{"formula": "gaseous PBr2⁺", "case": "singlet, cation of: phosphorus dibromide", "xc": "ωB97X-D3(BJ)", "distance between the central P atom and a coordinating Br atom [angstrom]": 2.093, "Br–P–Br angle [°]": 106}